First-principles data

r²SCAN with HSE06's shift run on amorphous Ge15S50Se35 (remark: a learned potential made the glass) finished: n(1550 nm) = 2.240
DFT-HSE06 run on a-Al2O3-La2O3-SiO2 (19 mol% La2O3 and 9.5 mol% SiO2, balance Al2O3) (remark: a learned potential made the glass) finished: theoretical gap with tail states = 5.34 eV
r²SCAN with HSE06's shift run on a-ZnO-GeO2-SiO2 (30 mol% GeO2 and 19 mol% SiO2, balance ZnO) (remark: a learned potential made the glass) finished: n(633 nm) = 1.780
DFT-r2SCAN run on a-ZnO-GeO2-WO3-In2O3 (24.7 mol% GeO2, 20.6 mol% WO3 and 3.1 mol% In2O3, balance ZnO) (remark: a learned potential made the glass) finished: static dielectric constant = 11.1
r²SCAN+rVV10 run on a-Ge6Sb32Se62 (remark: a learned potential made the glass) finished: ρ = 5.004 g/cm^3, elastic modulus = 18.0 GPa, average coordination number = 2.52, average bond length = 2.585 Å, formation energy E_f = -0.193 eV atom⁻¹
r²SCAN+rVV10 run on a-B30C56N14 (2.801 g/cc) (remark: a learned potential made the glass) finished: elastic modulus = 443 GPa, average coordination number = 3.58, average bond length = 1.534 Å, formation energy E_f = 0.185 eV atom⁻¹, pressure P = 8.7 GPa
r²SCAN+rVV10 run on a-La2O3-ZrO2-BaO (33.3 mol% La2O3 and 32 mol% BaO, balance ZrO2) (remark: a learned potential made the glass) finished: ρ = 5.747 g/cm^3, elastic modulus = 66.9 GPa, mean number of nearest neighbours around a cation = 6.18, average bond length = 2.439 Å, formation energy E_f = -3.54 eV atom⁻¹
DFT-r2SCAN run on amorphous Ni44Pt31B18P7 (remark: a learned potential made the glass) finished: ρ = 12.78 g/cm^3, average coordination number = 11.1, average bond length = 2.491 Å, formation energy E_f = -0.184 eV atom⁻¹
r²SCAN+rVV10 run on amorphous Sc2O3/Al2O3-doped HfO2 (13.1 mol% Sc2O3 and 6 mol% Al2O3) (remark: a learned potential made the glass) finished: ρ = 7.883 g/cm^3, elastic modulus = 154 GPa, mean number of nearest neighbours around a cation = 6.17, average bond length = 2.086 Å, formation energy E_f = -3.70 eV atom⁻¹
r²SCAN with HSE06's shift run on a-P7S20Si23Te50 (remark: a learned potential made the glass) finished: n(1550 nm) = 3.133
r²SCAN+rVV10 run on a-Si0.11C0.89 (3.115 g/cc) (remark: a learned potential made the glass) finished: elastic modulus = 544 GPa, average coordination number = 3.80, average bond length = 1.627 Å, formation energy E_f = 0.592 eV atom⁻¹, pressure P = 6.1 GPa
DFT-r2SCAN run on a-C25H50O10Si15 (1.944 g/cc) (remark: a learned potential made the glass) finished: static dielectric constant = 4.44
DFT-r2SCAN run on amorphous As21Ge15Te49Se15 (remark: a learned potential made the glass) finished: static dielectric constant = 19.9
r²SCAN with HSE06's shift run on amorphous Hf58Zr36Si6 oxide (remark: a learned potential made the glass) finished: theoretical Tauc gap = 5.29 eV, n(633 nm) = 2.099
DFT-r2SCAN run on amorphous Si67La19Al14 oxynitride with 30% N (remark: a learned potential made the glass) finished: static dielectric constant = 9.82
r²SCAN with HSE06's shift run on a-Ti0.83Pb0.17O1.83 (remark: a learned potential made the glass) finished: theoretical Tauc gap = 3.82 eV, n(633 nm) = 2.410